When the isolated neutral Cs–Hf diatomic system (lowest electronic state found, classical scattering, repulsive part of the potential, Hf projectile on a stationary Cs target, lab-frame energy) is calculated with scalar-relativistic r2SCAN (remark: not checked against measurements), the nuclear stopping cross section (at 234 eV) is 685 eV Å², the nuclear stopping cross section (at 703 eV) is 1300 eV Å², the nuclear stopping cross section (at 2343 eV) is 2430 eV Å² and the nuclear stopping cross section (at 7029 eV) is 4090 eV Å². We ran scalar-relativistic r2SCAN on the isolated neutral Na–Pt diatomic system (lowest electronic state found, classical scattering, repulsive part of the potential, Na projectile on a stationary Pt target, lab-frame energy) (remark: not checked against measurements) and found that its nuclear stopping cross section (at 112 eV) is 76.8 eV Å², its nuclear stopping cross section (at 335 eV) is 141 eV Å², its nuclear stopping cross section (at 1118 eV) is 243 eV Å² and its nuclear stopping cross section (at 3354 eV) is 364 eV Å². When the isolated neutral Ca–Mn diatomic system (lowest electronic state found, classical scattering, repulsive part of the potential, Mn projectile on a stationary Ca target, lab-frame energy) is calculated with scalar-relativistic r2SCAN (remark: not checked against measurements), the nuclear stopping cross section (at 237 eV) is 351 eV Å², the nuclear stopping cross section (at 711 eV) is 628 eV Å², the nuclear stopping cross section (at 2371 eV) is 1120 eV Å² and the nuclear stopping cross section (at 7112 eV) is 1610 eV Å². We ran scalar-relativistic r2SCAN on the isolated neutral Hf–Ir diatomic system (lowest electronic state found, classical scattering, repulsive part of the potential, Hf projectile on a stationary Ir target, lab-frame energy) (remark: not checked against measurements) and found that its nuclear stopping cross section (at 193 eV) is 482 eV Å², its nuclear stopping cross section (at 579 eV) is 1000 eV Å², its nuclear stopping cross section (at 1929 eV) is 2050 eV Å² and its nuclear stopping cross section (at 5786 eV) is 3670 eV Å². When the isolated neutral Se–Au diatomic system (lowest electronic state found, classical scattering, repulsive part of the potential, Au projectile on a stationary Se target, lab-frame energy) is calculated with scalar-relativistic r2SCAN (remark: not checked against measurements), the nuclear stopping cross section (at 349 eV) is 690 eV Å², the nuclear stopping cross section (at 1048 eV) is 1370 eV Å², the nuclear stopping cross section (at 3494 eV) is 2620 eV Å² and the nuclear stopping cross section (at 10482 eV) is 4330 eV Å². When the isolated neutral Y–Re diatomic system (lowest electronic state found, classical scattering, repulsive part of the potential, Re projectile on a stationary Y target, lab-frame energy) is calculated with scalar-relativistic r2SCAN (remark: not checked against measurements), the nuclear stopping cross section (at 309 eV) is 650 eV Å², the nuclear stopping cross section (at 928 eV) is 1310 eV Å², the nuclear stopping cross section (at 3094 eV) is 2550 eV Å² and the nuclear stopping cross section (at 9283 eV) is 4240 eV Å². We ran scalar-relativistic r2SCAN on the isolated neutral K–Sr diatomic system (lowest electronic state found, classical scattering, repulsive part of the potential, Sr projectile on a stationary K target, lab-frame energy) (remark: not checked against measurements) and found that its nuclear stopping cross section (at 324 eV) is 626 eV Å², its nuclear stopping cross section (at 972 eV) is 1070 eV Å², its nuclear stopping cross section (at 3241 eV) is 1710 eV Å² and its nuclear stopping cross section (at 9723 eV) is 2450 eV Å². When an isolated pair of neutral Li and V atoms (lowest electronic state found, classical scattering by the repulsive part of the potential, Li striking V at rest, by laboratory energy) is calculated with scalar-relativistic r2SCAN (remark: not checked against measurements), the nuclear stopping cross section (at 114 eV) is 37.4 eV Å², the nuclear stopping cross section (at 341 eV) is 53.5 eV Å², the nuclear stopping cross section (at 1136 eV) is 70.8 eV Å² and the nuclear stopping cross section (at 3409 eV) is 76.3 eV Å². We ran scalar-relativistic r2SCAN on the isolated neutral Co–Cs diatomic system (lowest electronic state found, classical scattering, repulsive part of the potential, Co projectile on a stationary Cs target, lab-frame energy) (remark: not checked against measurements) and found that its nuclear stopping cross section (at 144 eV) is 260 eV Å², its nuclear stopping cross section (at 433 eV) is 505 eV Å², its nuclear stopping cross section (at 1443 eV) is 946 eV Å² and its nuclear stopping cross section (at 4330 eV) is 1500 eV Å². We ran scalar-relativistic r2SCAN on an isolated neutral V–V atom pair (lowest electronic state found, classical scattering by the repulsive part of the potential, V striking V at rest, by laboratory energy) (remark: not checked against measurements) and found that its nuclear stopping cross section (at 200 eV) is 281 eV Å², its nuclear stopping cross section (at 600 eV) is 532 eV Å², its nuclear stopping cross section (at 2000 eV) is 979 eV Å² and its nuclear stopping cross section (at 6000 eV) is 1430 eV Å². We ran scalar-relativistic r2SCAN on the isolated neutral Se–Ta diatomic system (lowest electronic state found, classical scattering, repulsive part of the potential, Ta projectile on a stationary Se target, lab-frame energy) (remark: not checked against measurements) and found that its nuclear stopping cross section (at 329 eV) is 665 eV Å², its nuclear stopping cross section (at 987 eV) is 1270 eV Å², its nuclear stopping cross section (at 3291 eV) is 2380 eV Å² and its nuclear stopping cross section (at 9874 eV) is 4010 eV Å². When an isolated pair of neutral Ta and Os atoms (lowest electronic state found, classical scattering by the repulsive part of the potential, Os striking Ta at rest, by laboratory energy) is calculated with scalar-relativistic r2SCAN (remark: not checked against measurements), the nuclear stopping cross section (at 205 eV) is 508 eV Å², the nuclear stopping cross section (at 615 eV) is 1060 eV Å², the nuclear stopping cross section (at 2051 eV) is 2180 eV Å² and the nuclear stopping cross section (at 6154 eV) is 3900 eV Å². We ran scalar-relativistic r2SCAN on the isolated neutral Ti–W diatomic system (lowest electronic state found, classical scattering, repulsive part of the potential, W projectile on a stationary Ti target, lab-frame energy) (remark: not checked against measurements) and found that its nuclear stopping cross section (at 484 eV) is 618 eV Å², its nuclear stopping cross section (at 1452 eV) is 1220 eV Å², its nuclear stopping cross section (at 4841 eV) is 2350 eV Å² and its nuclear stopping cross section (at 14522 eV) is 3790 eV Å². We ran scalar-relativistic r2SCAN on the isolated neutral V–Pb diatomic system (lowest electronic state found, classical scattering, repulsive part of the potential, V projectile on a stationary Pb target, lab-frame energy) (remark: not checked against measurements) and found that its nuclear stopping cross section (at 125 eV) is 194 eV Å², its nuclear stopping cross section (at 374 eV) is 358 eV Å², its nuclear stopping cross section (at 1246 eV) is 647 eV Å² and its nuclear stopping cross section (at 3738 eV) is 1040 eV Å². When the isolated neutral Ni–W diatomic system (lowest electronic state found, classical scattering, repulsive part of the potential, Ni projectile on a stationary W target, lab-frame energy) is calculated with scalar-relativistic r2SCAN (remark: not checked against measurements), the nuclear stopping cross section (at 132 eV) is 193 eV Å², the nuclear stopping cross section (at 396 eV) is 384 eV Å², the nuclear stopping cross section (at 1319 eV) is 755 eV Å² and the nuclear stopping cross section (at 3958 eV) is 1280 eV Å². When the isolated neutral Ga–Sb diatomic system (lowest electronic state found, classical scattering, repulsive part of the potential, Sb projectile on a stationary Ga target, lab-frame energy) is calculated with scalar-relativistic r2SCAN (remark: not checked against measurements), the nuclear stopping cross section (at 275 eV) is 567 eV Å², the nuclear stopping cross section (at 824 eV) is 1100 eV Å², the nuclear stopping cross section (at 2746 eV) is 2060 eV Å² and the nuclear stopping cross section (at 8239 eV) is 3240 eV Å². We ran scalar-relativistic r2SCAN on the isolated neutral Se–Pb diatomic system (lowest electronic state found, classical scattering, repulsive part of the potential, Pb projectile on a stationary Se target, lab-frame energy) (remark: not checked against measurements) and found that its nuclear stopping cross section (at 362 eV) is 746 eV Å², its nuclear stopping cross section (at 1087 eV) is 1450 eV Å², its nuclear stopping cross section (at 3624 eV) is 2770 eV Å² and its nuclear stopping cross section (at 10871 eV) is 4550 eV Å². When the isolated neutral Si–P diatomic system (lowest electronic state found, classical scattering, repulsive part of the potential, P projectile on a stationary Si target, lab-frame energy) is calculated with scalar-relativistic r2SCAN (remark: not checked against measurements), the nuclear stopping cross section (at 210 eV) is 302 eV Å², the nuclear stopping cross section (at 631 eV) is 479 eV Å², the nuclear stopping cross section (at 2103 eV) is 737 eV Å² and the nuclear stopping cross section (at 6309 eV) is 889 eV Å². When an isolated pair of neutral Ca and Ir atoms (lowest electronic state found, classical scattering by the repulsive part of the potential, Ca striking Ir at rest, by laboratory energy) is calculated with scalar-relativistic r2SCAN (remark: not checked against measurements), the nuclear stopping cross section (at 121 eV) is 141 eV Å², the nuclear stopping cross section (at 363 eV) is 274 eV Å², the nuclear stopping cross section (at 1209 eV) is 518 eV Å² and the nuclear stopping cross section (at 3626 eV) is 819 eV Å². We ran scalar-relativistic r2SCAN on an isolated pair of neutral Tc and Tl atoms (lowest electronic state found, classical scattering by the repulsive part of the potential, Tl striking Tc at rest, by laboratory energy) (remark: not checked against measurements) and found that its nuclear stopping cross section (at 309 eV) is 761 eV Å², its nuclear stopping cross section (at 926 eV) is 1460 eV Å², its nuclear stopping cross section (at 3087 eV) is 2810 eV Å² and its nuclear stopping cross section (at 9262 eV) is 4740 eV Å². When the isolated neutral B–Mg diatomic system (lowest electronic state found, classical scattering, repulsive part of the potential, B projectile on a stationary Mg target, lab-frame energy) is calculated with scalar-relativistic r2SCAN (remark: not checked against measurements), the nuclear stopping cross section (at 144 eV) is 97.6 eV Å², the nuclear stopping cross section (at 433 eV) is 142 eV Å², the nuclear stopping cross section (at 1445 eV) is 183 eV Å² and the nuclear stopping cross section (at 4334 eV) is 178 eV Å². We ran scalar-relativistic r2SCAN on the isolated neutral Zr–Mo diatomic system (lowest electronic state found, classical scattering, repulsive part of the potential, Zr projectile on a stationary Mo target, lab-frame energy) (remark: not checked against measurements) and found that its nuclear stopping cross section (at 195 eV) is 435 eV Å², its nuclear stopping cross section (at 585 eV) is 875 eV Å², its nuclear stopping cross section (at 1951 eV) is 1670 eV Å² and its nuclear stopping cross section (at 5852 eV) is 2610 eV Å². We ran scalar-relativistic r2SCAN on the isolated neutral I–Os diatomic system (lowest electronic state found, classical scattering, repulsive part of the potential, I projectile on a stationary Os target, lab-frame energy) (remark: not checked against measurements) and found that its nuclear stopping cross section (at 167 eV) is 461 eV Å², its nuclear stopping cross section (at 500 eV) is 912 eV Å², its nuclear stopping cross section (at 1667 eV) is 1750 eV Å² and its nuclear stopping cross section (at 5001 eV) is 2950 eV Å². We ran scalar-relativistic r2SCAN on an isolated pair of neutral Cu and Y atoms (lowest electronic state found, classical scattering by the repulsive part of the potential, Y striking Cu at rest, by laboratory energy) (remark: not checked against measurements) and found that its nuclear stopping cross section (at 240 eV) is 446 eV Å², its nuclear stopping cross section (at 720 eV) is 844 eV Å², its nuclear stopping cross section (at 2399 eV) is 1600 eV Å² and its nuclear stopping cross section (at 7197 eV) is 2540 eV Å². When the isolated neutral Co–In diatomic system (lowest electronic state found, classical scattering, repulsive part of the potential, Co projectile on a stationary In target, lab-frame energy) is calculated with scalar-relativistic r2SCAN (remark: not checked against measurements), the nuclear stopping cross section (at 151 eV) is 295 eV Å², the nuclear stopping cross section (at 454 eV) is 551 eV Å², the nuclear stopping cross section (at 1513 eV) is 983 eV Å² and the nuclear stopping cross section (at 4540 eV) is 1590 eV Å². When an isolated pair of neutral Ba and Ir atoms (lowest electronic state found, classical scattering by the repulsive part of the potential, Ba striking Ir at rest, by laboratory energy) is calculated with scalar-relativistic r2SCAN (remark: not checked against measurements), the nuclear stopping cross section (at 171 eV) is 460 eV Å², the nuclear stopping cross section (at 514 eV) is 945 eV Å², the nuclear stopping cross section (at 1714 eV) is 1870 eV Å² and the nuclear stopping cross section (at 5143 eV) is 3160 eV Å². We ran scalar-relativistic r2SCAN on the isolated neutral Ge–Pd diatomic system (lowest electronic state found, classical scattering, repulsive part of the potential, Ge projectile on a stationary Pd target, lab-frame energy) (remark: not checked against measurements) and found that its nuclear stopping cross section (at 168 eV) is 352 eV Å², its nuclear stopping cross section (at 505 eV) is 687 eV Å², its nuclear stopping cross section (at 1682 eV) is 1240 eV Å² and its nuclear stopping cross section (at 5047 eV) is 1990 eV Å². When the isolated neutral Y–Pt diatomic system (lowest electronic state found, classical scattering, repulsive part of the potential, Y projectile on a stationary Pt target, lab-frame energy) is calculated with scalar-relativistic r2SCAN (remark: not checked against measurements), the nuclear stopping cross section (at 146 eV) is 309 eV Å², the nuclear stopping cross section (at 437 eV) is 623 eV Å², the nuclear stopping cross section (at 1456 eV) is 1220 eV Å² and the nuclear stopping cross section (at 4367 eV) is 2030 eV Å². When an isolated pair of neutral C and Hf atoms (lowest electronic state found, classical scattering by the repulsive part of the potential, Hf striking C at rest, by laboratory energy) is calculated with scalar-relativistic r2SCAN (remark: not checked against measurements), the nuclear stopping cross section (at 1586 eV) is 478 eV Å², the nuclear stopping cross section (at 4758 eV) is 872 eV Å², the nuclear stopping cross section (at 15861 eV) is 1450 eV Å² and the nuclear stopping cross section (at 47582 eV) is 2040 eV Å². We ran scalar-relativistic r2SCAN on the isolated neutral N–Sb diatomic system (lowest electronic state found, classical scattering, repulsive part of the potential, N projectile on a stationary Sb target, lab-frame energy) (remark: not checked against measurements) and found that its nuclear stopping cross section (at 112 eV) is 62.8 eV Å², its nuclear stopping cross section (at 335 eV) is 108 eV Å², its nuclear stopping cross section (at 1115 eV) is 174 eV Å² and its nuclear stopping cross section (at 3345 eV) is 232 eV Å². When an isolated pair of neutral F and Sr atoms (lowest electronic state found, classical scattering by the repulsive part of the potential, Sr striking F at rest, by laboratory energy) is calculated with scalar-relativistic r2SCAN (remark: not checked against measurements), the nuclear stopping cross section (at 561 eV) is 455 eV Å², the nuclear stopping cross section (at 1684 eV) is 826 eV Å², the nuclear stopping cross section (at 5612 eV) is 1360 eV Å² and the nuclear stopping cross section (at 16836 eV) is 1820 eV Å². When the isolated neutral Pd–Ag diatomic system (lowest electronic state found, classical scattering, repulsive part of the potential, Ag projectile on a stationary Pd target, lab-frame energy) is calculated with scalar-relativistic r2SCAN (remark: not checked against measurements), the nuclear stopping cross section (at 201 eV) is 512 eV Å², the nuclear stopping cross section (at 604 eV) is 988 eV Å², the nuclear stopping cross section (at 2014 eV) is 1870 eV Å² and the nuclear stopping cross section (at 6041 eV) is 3100 eV Å².